Y3InAs4 (No. 221) by r²SCAN -> enthalpy of formation -1.33 eV/atom
Na2SnNb3O9 (No. 15), NSP calculation by r²SCAN -> enthalpy of formation -2.52 eV/atom